Simulation summary

- zinc-blende AlAs (F-43m), vacancy of Al next to interstitial H, charge -2, C3v symmetry, local vibrational mode: the highest of 2, mainly a stretch of As-H: RPBE at r2SCAN's lattice ω_harm (64-site cell, 1 k-point) 2081 cm-1
- pristine Ru(0001) slab, band of the antisymmetric C-H stretch of CH3 bonded to Si (3 modes per cell) at the reacting site after the step SiMe3* → SiMe2* + Me* (earlier: SiMe3(NMe2) dissociates at its bond to NMe2), 1.0 nm² cell: rev-vdW-DF2 (remark: such values missed their lab check in r2SCAN+rVV10; the product may have lower forms) intensity-weighted average harmonic wavenumber 3006 cm-1
- (101)-oriented alpha-cristobalite SiO₂ with 4.9 Q3 Si-OH surface sites per nm², band of the bend of OH bonded to Hf and Si (one mode per cell) at the reacting site after the step O-HfI3* + H → O-HfI2* + HI (earlier: HfI4 binds at O-H and loses I as HI), 1.6 nm² cell: r2SCAN+rVV10 (remark: such values missed their lab check in r2SCAN+rVV10; the product may have lower forms) band position (harmonic approximation) 1125 cm-1, harmonic frequency ω of the deuterated analog (D for H) 854 cm-1
- hydroxylated MgO(111), with 13.1 bridging OH per nm², band of the O-H stretch of weakly hydrogen-bonded OH bonded to Hf and three Mg (the higher in wavenumber of 2 such; one mode per cell) at the reacting site after the step O-H* + Hf(NMe2)4 → O-Hf(NMe2)3* + HNMe2, 0.9 nm² cell: rev-vdW-DF2 (remark: such values missed their lab check in r2SCAN+rVV10; the product may have lower forms) band position (harmonic approximation) 3641 cm-1
- hydroxylated (-111) surface of monoclinic HfO₂ with 2.3 terminal OH/nm² and 2.3 bridging OH/nm², band of the bend of OH bonded to two Hf (the 2nd highest in wavenumber of 5 such; one mode per cell) at the reacting site after the step O-H* + TiCl4 → O-TiCl3* + HCl, 1.3 nm² cell: r2SCAN+rVV10 (remark: such values missed their lab check in r2SCAN+rVV10; the product may have lower forms) band position (harmonic approximation) 1040 cm-1, harmonic frequency ω of the deuterated analog (D for H) 759 cm-1
- zincblende GaP (F-43m), O-on-P substitution complexed with a H interstitial defect (O_P–Hᵢ), charge 0, C3v symmetry, local vibrational mode: the 4th highest of 4, in a phonon gap: DFT-r2SCAN (remark: its lab check passed, but had no case like this; the cell may be too small) harmonic wavenumber ν̃ 288 cm-1, ω_harm (¹⁶O→¹⁸O at defect O) 274 cm-1
- Si(100)-(2×1)-H phase with all dimers doubly occupied as H–Si–Si–H, band of the torsion of CH3 bonded to C (mixed with the skeletal bend at N bonded to two C and Hf; 2 modes per cell) at the reacting site after the step Si-H* + Hf(NEt2)4 → Si-Hf(NEt2)3* + HNEt2, 1.2 nm² cell: rev-vdW-DF2 (remark: the product may have lower forms; less sure, as it couples to atoms that were held) intensity-weighted average harmonic wavenumber 304 cm-1
- wurtzite ZnO, Cu-on-Zn substitution complexed with a Si-on-Zn substitution (Cu_Zn–Si_Zn), charge +1, C1 symmetry, local vibrational mode: the 5th highest of 6, mostly of atoms other than the defect's Si, in a phonon gap: DFT-r2SCAN (remark: its lab check passed, but had no case like this) harmonic wavenumber ν̃ 335 cm-1, wavenumber ν̃ in the harmonic approximation (Si-30 replacing Si-28 on the defect's Si site) 335 cm-1
- theta-Al₂O₃, N-on-O substitution complexed with a Si-on-Al substitution (N_O–Si_Al), charge 0, at a 4-fold site of O, Cs symmetry, local vibrational mode: the only one, shared by the defect's N and Si: HSE06 at r2SCAN's lattice (remark: its lab check passed, but had no case like this) harmonic wavenumber ν̃ 1031 cm-1
- alpha-quartz GeO₂ (P3₁21), P-on-Ge substitution (P_Ge), charge +1, C2 symmetry, local vibrational mode: the 2nd highest of 9, mainly a stretch of O-P: DFT-r2SCAN (remark: its lab check passed, but had no case like this) harmonic wavenumber ν̃ 1076 cm-1, harmonic vibrational frequency with ¹⁸O substituted for ¹⁶O at an O site 1.54 Å from the defect P atom 1064 cm-1
- bixbyite In2O3 (Ia-3), Si on In's site next to interstitial O, charge -1, C1 symmetry, local vibrational mode: the highest of 6 found about its light atoms, mainly a stretch of Si-O: HSE06 at r2SCAN's lattice (remark: its lab check passed, but had no case like this; further local modes may be missing) harmonic wavenumber ν̃ 977 cm-1
- zincblende GaAs, B-on-Ga substitution complexed with a Ga monovacancy (B_Ga–V_Ga), charge -1, Cs symmetry, local vibrational mode: the 2nd highest of 3: RPBE at r2SCAN's lattice ω_harm (64-site cell, 1 k-point) 503 cm-1
- ZB ZnS(110) at a coverage of 1 H₂S per top-layer Zn (2/3 as H₂S*, 1/3 as SH* + H*), gain peak (mostly the S-H stretch of hydrogen-bonded SH2 bonded to Zn; the lower in wavenumber of 2 such) in the infrared difference spectrum (after less before, reacting groups only, field normal to the surface, 20 cm-1 line width) of the step S-H* + MoO2Cl2 → S-MoO2Cl* + HCl, 1.2 nm² cell: r2SCAN+rVV10 (remark: the product may have lower forms) band position (harmonic approximation) 2266 cm-1
- hexagonal GaN, Sn-on-Ga substitution complexed with a F interstitial defect (Sn_Ga–Fᵢ), charge 0, Cs symmetry, local vibrational mode: the 5th highest of 6, in a phonon gap: DFT-r2SCAN (remark: its lab check passed, but had no case like this) harmonic wavenumber ν̃ 394 cm-1
- Ge(100)-p(2×2) (clean, buckled dimers), band of the N-C stretch of CH3 bonded to N (mixed with the C-C stretch of CH3 bonded to C; the 3rd highest in wavenumber of 3 such; 3 modes per cell) at the reacting site after the step Hf(NEtMe)4 → Hf(NEtMe)3* + NEtMe*, 1.3 nm² cell: r2SCAN+rVV10 (remark: the product may have lower forms) intensity-weighted average harmonic wavenumber 997 cm-1
- 4H-SiC, Mg-on-Si substitution (Mg_Si), 4H polytype, charge +1, C3v symmetry, local vibrational mode: the 3rd highest of 3, mostly of atoms other than the defect's Mg, in a phonon gap: DFT-r2SCAN (remark: its lab check passed, but had no case like this) harmonic wavenumber ν̃ 647 cm-1, harmonic frequency with ²⁶Mg replacing ²⁴Mg at the defect's Mg site 646 cm-1
- β-Si3N4(10-10) with 4.5 NH2 and 4.5 NH per nm², band of the Si-N stretch of NH2 bonded to Hf and Si (mixed with the rock of NH2 bonded to Hf and Si; one mode per cell) at the reacting site after the step N-H* + HfCl4 → N-HfCl3* + HCl, 1.3 nm² cell: DFT-PBEsol (remark: such values missed their lab check in r2SCAN+rVV10; the product may have lower forms) band position (harmonic approximation) 709 cm-1
- pristine Cu(100) slab, gain peak (mostly the rock of CH3 bonded to N) in the infrared difference spectrum (after less before, reacting groups only, field normal to the surface, 20 cm-1 line width) of the step SiMe3(NMe2) → SiMe3* + NMe2*, 1.0 nm² cell: r2SCAN+rVV10 (remark: such values missed their lab check in r2SCAN+rVV10; the product may have lower forms) band position (harmonic approximation) 1208 cm-1
- cubic Y₂O₃, Si-on-Y substitution (Si_Y), charge +2, C1 but nearly C2 symmetry, local vibrational mode: the highest of 4, mainly a stretch of O-Si: PBEsol at r2SCAN's lattice (remark: its lab check passed, but had no case like this) harmonic wavenumber ν̃ 748 cm-1
- clean Si0.75Ge0.25(001)-2×1, band of the Si-P stretch of PH2 bonded to Si (mixed with the motion of the slab's own bonds; one mode per cell) at the reacting site after the step PH3(g) → PH2* + H* (at the two atoms of one dimer (bare Si and bare Si)), 2.4 nm² cell: DFT-PBEsol (remark: the product may have lower forms) band position (harmonic approximation) 453 cm-1
- AlN(0001) with 0.75 ML NH₂ and 0.25 ML NH₃ on the top-layer Al atoms, band of the wag of NH2 bonded to Al (mixed with the torsion of NH2 bonded to Al; the 3rd highest in wavenumber of 4 such; 3 modes per cell), 1.0 nm² cell: DFT-PBEsol (remark: the slab has an unscreened polarization field) intensity-weighted average harmonic wavenumber 610 cm-1
- zincblende InP, Be-on-In substitution complexed with a Sn-on-In substitution (Be_In–Sn_In), charge 0, Cs symmetry, local vibrational mode: the 2nd highest of 6: DFT-r2SCAN harmonic wavenumber ν̃ 449 cm-1, ω_harm (64-site cell, 1 k-point) 444 cm-1
- bare (010)-oriented β-Ga₂O₃ surface, band of the symmetric Si-C stretch of CH3 bonded to Si (one mode per cell) at the reacting site after the step SiMe3(NMe2) → SiMe3* + NMe2*, 1.4 nm² cell: DFT-PBEsol (remark: such values missed their lab check in r2SCAN+rVV10; the product may have lower forms) band position (harmonic approximation) 614 cm-1
- pristine Mo(110) slab, band of the antisymmetric deformation of CH3 bonded to Al (mixed with the antisymmetric deformation of CH3 bonded to Al and Mo; 2 modes per cell) at the reacting site after the step AlMe3 → AlMe2* + Me*, 1.1 nm² cell: DFT-PBEsol (remark: such values missed their lab check in r2SCAN+rVV10; the product may have lower forms) intensity-weighted average harmonic wavenumber 1364 cm-1